Computed values

We ran r2SCAN with HSE06 band edges on an iridium-for-zinc substitution in cubic MgZn3Se4 (space group P-43m) (ordered alloy, at the chemical-potential limit that minimizes the defect formation energy, μ_Ir = 0 eV and μ_Zn = -1.08 eV referenced to the elements) (remark: not checked against measurements) and found that its ΔEf(q = +2) with the Fermi energy at the VBM is 1.23 eV, its ΔEf(q = +1) with the Fermi energy at the VBM is 1.63 eV, its ΔEf(q = 0) with the Fermi energy at the VBM is 2.54 eV, its ΔEf(q = -1) with the Fermi energy at the VBM is 4.88 eV, its ΔEf(q = -2) with the Fermi energy at the VBM is 7.55 eV and its ΔEf(q = -3) with the Fermi energy at the VBM is 10.90 eV.
We ran ωB97X-D3(BJ) on the transition state of the gas-phase oxidative addition Rh(acac)(cod) + N2H4 → Rh(acac)(NH2)2(cod) (singlet path; acac: acetylacetonate, cod: 1,5-cyclooctadiene) (remark: spin-contaminated) and found that its nitrogen–nitrogen separation in the breaking bond is 2.07 Å, its MBO(N–N) for the bond being broken is 0.56, its Rh-N distance of the shorter forming bond is 1.96 Å, its TS Mayer bond order, shorter forming Rh–N bond is 0.72, its interatomic distance of the longer forming Rh-N bond is 2.18 Å and its Mayer bond order of the longer forming Rh–N bond is 0.60.
When Ca adatom on free-standing 1L 1H-WSe2 with a V_W + 3V_Se defect complex of adjacent sites, cut from the upper face (at the transition state for crossing the sheet) is calculated with r2SCAN+rVV10, the sheet distortion energy (E_dist) is 1.56 eV.
We ran PBEsol on HSE06 geometries on a magnesium-for-gallium substitution neighboring a magnesium-for-gallium substitution in GaP (charge -1, spin 1/2, about C2v symmetry, nucleus: Ga with 4 P at 2.33 to 2.37 Å, 4.47 Å from the atom with the most spin, mean of 4 alike) (remark: probably depends on the cell's size; the isotropic part lacks core polarization) and found that its A_iso(⁶⁹Ga) is -11.5 MHz and its b(⁶⁹Ga) (axial hf term, A∥ = a + 2b) is -0.53 MHz.
When an O atom (bonded to 1 In and 2 Ga; 3.48 Å from the defect) at interstitial H (charge +1; as a hydroxyl; nearest metals In at 2.5 Å, In at 2.6 Å, Ga at 2.9 Å, In at 3.2 Å and In at 3.5 Å) in low-density a-InGaZnO4 (ρ = 5.53 g/cm³) is calculated with HSE06 on r2SCAN geometries (remark: such values missed their lab check; a learned potential made the glass), the nuclear quadrupole coupling constant C_Q of ¹⁷O is 5.86 MHz.
When the reaction O-H* + O-Ti(OH)3* → (O)2Ti(OH)2* + H2O (condensation; following O-H* + TiCl4 → O-TiCl3* + HCl and then O-TiCl3* + H2O → O-TiCl2(OH)* + HCl and then O-TiCl2(OH)* + H2O → O-TiCl(OH)2* + HCl and then O-TiCl(OH)2* + H2O → O-Ti(OH)3* + HCl; the grafted Ti is bonded to one O and two OH of the surface) on α-Al2O3(0001) bearing 15.3 bridging OH per nm² (hydroxylated) (1.37 nm² surface cell) is calculated with RPBE//r2SCAN+rVV10 (remark: not checked against measurements), the energy of the separated products relative to the initial state is 0.37 eV, the ΔE (reaction, separated products, best site found) is 0.34 eV, the reaction energy excluding product desorption is 0.17 eV and the volatile by-product desorption energy is 0.20 eV.
We ran RPBE//r2SCAN+rVV10 on the reaction Ga(C2H5)3(g) → Ga(C2H5)2* + C2H5* (dissociative adsorption; Ga(C2H5)2 goes to the As atom and C2H5 to the Ga atom) at two bonded surface atoms (bare Ga and bare As) on clean GaAs(110) (1.35 nm² cell) (remark: not checked against measurements) and found that its adsorption energy before reaction (negative if bound) is 0.24 eV and its energy change on going from the separated reactants to the product is -0.14 eV.
We ran r2SCAN molecular dynamics on the recoil ejection of Hf from the surface of rearranged form of bare monoclinic HfO2(001), then modified (added HCl: 0.9 per nm²) (kick along the outward normal to Hf, 5 Hf-O and 1 Hf-Cl bonds to the surface, 1.97 Å below the highest atom, 1.06 nm² cell at 0 K) (remark: not checked against measurements; it probably comes clear as an ion, and the cost of making it neutral is counted; may be off, as the trajectory didn't conserve energy well; it passes close to another atom; from the kinematics of one elastic head-on hit from behind, so not a sputtering threshold) and found that its incident He ion energy Ei at which T_max reaches the recoil threshold is 199 eV, its incident Ne ion energy Ei at which T_max reaches the recoil threshold is 46.9 eV, its incident Ar ion energy Ei at which T_max reaches the recoil threshold is 28.6 eV, its incident Kr ion energy Ei at which T_max reaches the recoil threshold is 19.7 eV, its incident Xe ion energy Ei at which T_max reaches the recoil threshold is 17.5 eV and its minimum electron kinetic energy needed to reach the recoil threshold is 787 keV.
When a nitrogen vacancy neighboring an interstitial hydrogen atom in cubic BN (charge +1, spin 1/2, about C3v symmetry, nucleus: H with 1 B at 1.22 Å, part of the defect and with the most spin) is calculated with DFT-HSE06, the ¹H Fermi contact coupling is 130 MHz, the ¹H anisotropic hyperfine constant b (A∥ = a + 2b) is 28.5 MHz, the Voronoi atomic spin population ρ is 0.166 electrons, the integrated s spin density inside the atomic PAW sphere is 0.033 electrons and the net p-electron spin within the atom's projector augmented-wave sphere is 0.019 electrons.
We ran HSE06-D3(BJ)//r2SCAN+rVV10 on the reaction O-H* + SiH3Me → O-SiH2Me* + H2 (first ligand exchange) on (101) face of α-cristobalite (SiO2) bearing 4.9 single silanols (≡Si–OH) per square nanometre (1.63 nm² surface cell) (remark: r2SCAN+rVV10 missed its lab check on barriers) and found that its transition-state energy above the adsorbed reactants is 1.66 eV, its ΔETS (vs. separated reactants) is 1.29 eV, its reverse barrier from the adsorbed products is 2.26 eV and its overall activation energy (maximum energy increase from any state to any later state, including desorption) is 1.66 eV.
When a surface Ir atom (bonded to 9 Ir, and to Al of the adsorbate; level with the adsorbate-free surface's top heavy atom; one of 2 alike) beside the adsorbed product of the step AlMe2(OiPr) → AlMe(OiPr)* + Me* on adsorbate-free Ir (111) facet (surface coverage 0.98 nm⁻²) is calculated with r2SCAN ΔSCF on r2SCAN+rVV10 geometries (remark: its lab check passed, but had no case like this; the product may have lower forms), the Ir 4f7/2 BE (vs. EF, one-point calibration to experiment) is 60.25 eV, the ΔEB(Ir 4f7/2) relative to the substrate line is -0.55 eV, the Ir 4f7/2 BE shift from the substrate line (initial-state part only) is -0.64 eV and the Ir 4f7/2 core-level shift from the substrate line (final-state part only) is 0.09 eV.
We ran ωB97M-V/C-PCM//B3LYP-D4 on the reaction Si(OH)3-Si(SiH3)3 + F⁻ (Si-Si cleavage, aqueous, Si cluster model) (microsolvated by 3 extra waters, 1 mol/L etchant, associative route) (remark: this method missed its lab check; the change with temperature is unreliable) and found that its log₁₀(k_TST/s⁻¹) per bond (80 °C, [etchant] = 1 M) is 5.2.
When an O atom (bonded to C, and to Ta of the surface) of intact adsorbed acetone on structurally distorted (100)-oriented cubic TaN with a bare surface (surface coverage 0.65 nm⁻²) is calculated with PBEsol ΔSCF on r2SCAN+rVV10 geometries (remark: its lab check passed, but had no case like this; the thin slab distorts; the surface is metastable, as it has a lower form; the slab is probably too thin, so it may be 0.4 eV off), the O 1s BE (vs. EF, one-point calibration to experiment) is 530.77 eV.
When the etch step (*N)SiF3 + Cl2(g) → *NCl + SiClF3(g) (Cl2 breaking the last Si-N back bond; once the site has reacted with 2 HF; the site also has a dative bond) on β-Si3N4(0001) with 6.0 NH2 and 6.0 NH per nm² (1.50 nm² cell) is calculated with transition-state theory on HSE06-D3(BJ)//r2SCAN+rVV10 (remark: r2SCAN+rVV10 missed its lab check on barriers; a higher saddle may lie on the way; a lower path may exist; other bonds change too; the reference surface relaxed to a lower form), the decadic logarithm of the barrier-crossing frequency per vacant site in s⁻¹ from the gas at 1 Torr and 25 °C is -15.8, the decadic logarithm of the barrier-crossing frequency per vacant site in s⁻¹ from the gas at 1 Torr and 250 °C is -8.1, the decadic logarithm of the barrier-crossing frequency per vacant site in s⁻¹ from the gas at 1 Torr and 600 °C is -3.9, the base-10 logarithm of the first-order rate constant in s⁻¹ for reaction of the adsorbed reactant at 25 °C is -11.8, the base-10 logarithm of the first-order rate constant in s⁻¹ for reaction of the adsorbed reactant at 250 °C is -1.7 and the base-10 logarithm of the first-order rate constant in s⁻¹ for reaction of the adsorbed reactant at 600 °C is 3.7.
When the 60 In atoms in amorphous In-Zn oxide (In:Zn = 5:1) (defect-free, quenched sample 4) is calculated with DFT-r2SCAN (remark: not checked against measurements; a learned potential made the glass), the mean In 1s core-level binding-energy shift in the initial-state approximation for the 3 sites bonded to 4 O, with respect to the mean of all In sites is 0.39 eV, the mean In 1s core-level binding-energy shift in the initial-state approximation for the 22 sites bonded to 5 O, with respect to the mean of all In sites is 0.08 eV and the mean In 1s core-level binding-energy shift in the initial-state approximation for the 35 sites bonded to 6 O, with respect to the mean of all In sites is -0.09 eV.
We ran r2SCAN+rVV10 on r2SCAN geometries on cleavage through a sheet of S on N sites in the (100) plane of TiN (space group Fm-3m) (2.79 S per nm² or 1 per 4 primitive cells of the plane, neutral cell, cut between atomic planes 2.12 Å apart, with Ti and N outermost on both sides) (remark: not checked against measurements) and found that its change in work of separation per S solute atom vs. the undoped crystal, without surface relaxation is -1.29 eV, its maximum traction under rigid separation (estimated at the r2SCAN peak-traction opening) is 29.2 GPa and its relative shift of the maximum traction from the pure-crystal value, estimated at the opening of maximum traction in r2SCAN is -14.1 %.
When initially bare Nb(110), after adsorbing 1.1 F per nm² (0.92 nm² cell) is calculated with rev-vdW-DF2//r2SCAN+rVV10 (remark: r2SCAN+rVV10 missed its lab check on level shifts), the work function (WF) is 4.67 eV and the work function change upon surface modification is -0.05 eV.
We ran TASK on r2SCAN geometries on InAlP2 (P-4m2) with C on 12.5% of the In sites (1.4×10²¹ cm⁻³) (ordered alloy, periodic array of neutral dopants, at the undoped r2SCAN lattice, site symmetry m, no spin-orbit coupling) (remark: not checked against measurements; another form is close in energy, and other methods may prefer it; the valence band edge is ill-defined) and found that its calculated centroid of the lowest minority-spin in-gap impurity band above the VBM is 0.07 eV, its calculated bottom of the lowest in-gap impurity band (minority spin) above the VBM is -0.18 eV, its calculated minority-spin lowest impurity band in the gap, top above the valence band maximum is 0.39 eV, its electron filling of the lowest-energy minority-spin impurity band in the bandgap is 100 %, its C character of the lowest minority spin in-gap impurity band is 2 % and its contribution of the neighbors of C to the lowest minority-spin impurity band in the gap is 49 %.
When a Ga atom (bonded to 4 O; 2.72 Å from the defect) at an O vacancy holding two H (charge +2; as one H on metal and a hydroxyl; the missing O was bonded to 3 Ga; nearest metals Ga at 1.9 Å, Ga at 2.3 Å, Ga at 2.5 Å, Ga at 2.7 Å and Ga at 2.9 Å) in amorphous Ga2O3 is calculated with DFT-r2SCAN (remark: not checked against measurements; a learned potential made the glass; without the cell's charged background, about 0.2 eV higher per unit of positive charge; with the core hole its sign may differ), the Ga 1s binding energy shift in the initial-state approximation, relative to the Ga mean in the pristine film is 0.35 eV and the initial-state Ga 1s core-level binding energy shift relative to the same atom in the defect-free structure is 0.13 eV.
When the product complex of the vapor-phase ligand redistribution WH(CH3)5 + BH3 → WH2(CH3)4 + BH2CH3 (multiplicity: singlet) is calculated with ωB97X-D3(BJ), the W–H Mayer bond order (longer extra bond linking the reactants) is 0.27 and the Hirshfeld charge of the first reactant fragment is 0.00 e.
We ran DFT-r2SCAN on a Zn atom (bonded to 4 O; 2.73 Å from the defect) at an O vacancy holding one H (charge -1; as H on metal; the missing O was bonded to 4 Zn; nearest metals Zn at 1.8 Å, Zn at 1.8 Å, Zn at 2.0 Å, Zn at 2.2 Å and Ga at 3.1 Å) in amorphous Ga-Zn oxide (Ga:Zn = 1:2) (remark: not checked against measurements; a learned potential made the glass; it may ionize in a larger cell; metals trap two of the electrons, and in HSE06 such forms are almost never as stable as charge +1; without the cell's charged background, about 0.2 eV higher per unit of positive charge; with the core hole its sign may differ) and found that its Zn 1s binding energy shift in the initial-state approximation, relative to the Zn mean in the pristine film is 0.02 eV and its initial-state Zn 1s core-level binding energy shift relative to the same atom in the defect-free structure is -0.12 eV.
When a shorted MFM stack of RuAl(110)/o-Hf0.5Zr0.5O2(001) (Pca21)/RuAl(110) (8 cation monolayers, ordered alloy, CsCl-type RuAl adapted to the film's in-plane lattice, sharp single-domain model, polarization taken relative to cubic fluorite, top interface with 1/2 additional N per outermost cation, polarization pointing from the top interface toward the bottom) is calculated with r2SCAN+rVV10 (remark: not checked against measurements), the out-of-plane electric field Ez inside the film (negative if antiparallel to P) is -0.4 MV/cm.
We ran PBE0-D3(BJ)/SMD//B3LYP-D4 on the aqueous cleavage of the Ge-Ge bond of GeH(OH)2-GeH3 (a cluster model of germanium) by OH⁻ with N(CH3)4⁺ (3 further explicit waters, etchant at 1 mol/L, its parts already together, associative path) (remark: this method missed its lab check) and found that its Gibbs free energy of the product complex relative to the separated reactants at 25 °C is 4.8 kJ mol⁻¹.
When a Si atom (bonded to 3 Si at 2.36 Å and 1 Ge at 2.40 Å; 4.1 Å from the defect's centre; 7.6 Å into the Si0.75Ge0.25 from the interface) at interstitial H (charge +1; 8.2 Å into the Si0.75Ge0.25 from the interface) in a stack of coherently strained Si on Si0.75Ge0.25(001) is calculated with PBEsol ΔSCF on HSE06 geometries (remark: atoms' shifts narrowly missed their lab check; one small model of the interface; the frozen core made Si's shifts 12% too large in test molecules), the Si 2p CLS vs. the mean BE in the defect-free Si0.75Ge0.25 interior is 0.24 eV, the initial-state part of ΔEB(Si 2p) w.r.t. the mean EB of interior sites in Si0.75Ge0.25 with the defect absent is 0.25 eV and the core-hole screening term in the silicon 2p photoemission shift from the mean line inside the Si0.75Ge0.25 before the defect is introduced is -0.01 eV.